crystal & space group & case & method & remark & result \\
\hline
outward diffusion of O at the Al-terminated γ-TiAl(110) surface & - & indices of the four-atom cell, 1.5 O atoms/nm², from its most stable site 2.15 to 5 Å deep to that up to 2.15 Å deep & r2SCAN+rVV10 on rescaled rev-vdW-DF2 geometries & not checked against measurements; the slab may have a lower magnetic state & overall activation barrier Ea (not ZPE-corrected) 1.30 eV \\
bare tungsten(110) & - & HfCl4 adsorbed on a full inhibitor layer of butanoic acid (bound by nPrCOOH → C4H7O* + O* + ½ H2; 4.0 per nm²), less one molecule per cell,, 1.48 nm² supercell & r2SCAN+rVV10 & not checked against measurements & non-dissociative adsorption energy (negative if bound) -2.08 eV \\
second transition state in the aqueous cleavage of the Si-O bond of Si(OSi(OH)3)2(OH)-OSi(OH)3 (a cluster model of SiO2) by HF with H3O⁺ & - & 3 further explicit waters, etchant at 1 mol/L, its parts already together, associative path; at this point: Si-O breaks and H transfer & ωB97M-V/SMD//B3LYP-D4 & - & Wiberg bond order between the central Si and the leaving O 0.43; q_IAO(central Si) 1.92 e; IAO charge on the leaving O -0.95 e \\
α-Al2O3 & R-3c & Hg on Al's site, in its lowest form at each charge & DFT-r2SCAN & not checked against measurements & (+1/0) defect level above the top of the valence band 1.04 eV; d(ET − EV)/dp, +1/0 level 5 meV/GPa; ∂(E_CBM − ε(+1/0))/∂P 45 meV/GPa \\